First-principles data

* palladium selenide Pd$_{6}$Se (space group R$\bar{3}$m, no. 166), cell parameters taken from Pd$_{6}$Te: r²SCAN DOS within ~0.2 eV of E$_{F}$ 0.819 states/eV per atom
* V-Mo-Pt compound VMoPt$_{4}$ (space group Pmmm, no. 47): revTPSS DOS within ~0.2 eV of E$_{F}$ 0.660 states/eV per atom
* Mo-Ni compound Mo$_{2}$Ni (space group I4/mcm, no. 140), biaxially strained by +1.6% in the (001) plane, cell otherwise fixed: LDA DOS within ~0.2 eV of E$_{F}$ 1.094 states/eV per atom
* Ni-Au compound Ni$_{2}$Au (space group P$\bar{3}$m1, no. 164): r2SCAN-L DOS within ~0.2 eV of E$_{F}$ 1.102 states/eV per atom, Fermi-surface average of v$_{F}$ 2.938 10⁵ m/s, near-E$_{F}$ spin polarization -68.12 %, largest on-site spin moment 0.669 Bohr magnetons
* TaHf2Cr4Mo (space group Pmmm), on the lattice of TaNb2Cr4Mo: N12 DOS within ~0.2 eV of E$_{F}$ 1.148 states/eV per atom
* Al$_{3}$SbAs$_{2}$ (space group P$\bar{3}$m1, no. 164): r²SCAN DOS within ~0.2 eV of E$_{F}$ 0.298 states/eV per atom, G$_{VRH}$ 43.52 GPa, aggregate Young's modulus Y (VRH) 110.4 GPa, elastic stiffness coefficient c$_{11}$ 138.8 GPa, elastic stiffness coefficient c$_{12}$ 55.76 GPa, elastic stiffness coefficient c$_{13}$ 45.88 GPa
* Ti-W-Pt compound Ti$_{2}$WPt$_{3}$ (space group P3m1, no. 156): r²SCAN (remark: doubtful: the average over energy may be far from the value at the Fermi level itself, and can even change the other way) DOS within ~0.2 eV of E$_{F}$ 0.696 states/eV per atom
* Pt$_{2}$ZrS$_{2}$Se$_{4}$ (space group P3m1, no. 156): rev-vdW-DF2 DOS within ~0.2 eV of E$_{F}$ 0.150 states/eV per atom
* Mg7Sn (space group Fm-3m): HSEsol DOS within ~0.2 eV of E$_{F}$ 0.291 states/eV per atom
* barium lanthanum oxide BaLa$_{2}$O$_{2}$ (space group I4/mmm, no. 139): optPBE-vdW DOS within ~0.2 eV of E$_{F}$ 1.071 states/eV per atom
* nickel monosilicide (NiSi) (space group Pmmn, no. 59), shear strain of +3.6% between the [010] and [100] directions: optPBE-vdW DOS within ~0.2 eV of E$_{F}$ 0.314 states/eV per atom, Fermi-surface average of v$_{F}$ 5.619 10⁵ m/s, E(ε) − E(0) 5.077 meV/atom, σ$_{shear}$ 3.798 GPa
* trizinc diantimonide (Zn$_{3}$Sb$_{2}$) (space group P$\bar{3}$m1, no. 164): HSE12s DOS within ~0.2 eV of E$_{F}$ 0.222 states/eV per atom
* L12 AgPt$_{3}$, -1% [110] uniaxial strain: PBEsol (remark: doubtful) DOS within ~0.2 eV of E$_{F}$ 0.911 states/eV per atom
* CaRuPb2O6 (space group R-3), +1.5% uniaxial strain along [1-100]: r²SCAN DOS within ~0.2 eV of E$_{F}$ 0.205 states/eV per atom, near-E$_{F}$ spin polarization 98.04 %, largest on-site spin moment 1.336 Bohr magnetons, E(ε) − E(0) 1.025 meV/atom, longitudinal stress in uniaxial tension (+) or compression (−) 1.583 GPa
* Ni-Cu-In compound Ni$_{2}$CuIn$_{2}$ (space group P$\bar{3}$m1, no. 164), +3% biaxial strain parallel to (0001): optB88-vdW DOS within ~0.2 eV of E$_{F}$ 0.560 states/eV per atom
* RuPd3Ge4 (space group Pm), +1% biaxial strain in the (001) plane: PBEsol DOS within ~0.2 eV of E$_{F}$ 0.367 states/eV per atom, E(ε) − E(0) 2.009 meV/atom, mean in-plane stress σ$_{∥}$ (positive = tensile) 2.097 GPa
* UReB3 (space group P63/mmc), +1.2% biaxial strain in the (0001) plane: mBEEF DOS within ~0.2 eV of E$_{F}$ 0.728 states/eV per atom, E(ε) − E(0) 6.470 meV/atom, mean in-plane stress σ$_{∥}$ (positive = tensile) 7.619 GPa
* YCaB$_{2}$S$_{6}$ (space group R$\bar{3}$, no. 148): TM DOS within ~0.2 eV of E$_{F}$ 0.717 states/eV per atom
* TiZr$_{4}$C$_{2}$Se (space group P$\bar{6}$m2, no. 187): r²SCAN DOS within ~0.2 eV of E$_{F}$ 0.443 states/eV per atom, G$_{VRH}$ 92.02 GPa, aggregate Young's modulus Y (VRH) 224.8 GPa, elastic stiffness coefficient c$_{11}$ 268.7 GPa, elastic stiffness coefficient c$_{12}$ 73.93 GPa, elastic stiffness coefficient c$_{13}$ 71.84 GPa
* Pt-Ni compound Pt$_{3}$Ni$_{2}$ (space group P$\bar{1}$, no. 2), spin polarisation off: HSE12 DOS within ~0.2 eV of E$_{F}$ 0.640 states/eV per atom
* palladium disulfide (PdS$_{2}$) (space group Pnnm, no. 58), +2.4% biaxial strain parallel to (100): LDA DOS within ~0.2 eV of E$_{F}$ 0.554 states/eV per atom
* In$_{2}$AsP (space group P4/mmm, no. 123), shear strain of +2.25% between the [001] and [110] directions: PBEsol DOS within ~0.2 eV of E$_{F}$ 0.561 states/eV per atom, Fermi-surface average of v$_{F}$ 6.810 10⁵ m/s
* AlB$_{4}$NP$_{4}$ (space group R3m, no. 160), at 5 gigapascals: WC DOS within ~0.2 eV of E$_{F}$ 0.170 states/eV per atom
* CaCuSb (space group P63/mmc): r2SCAN+rVV10 DOS within ~0.2 eV of E$_{F}$ 0.126 states/eV per atom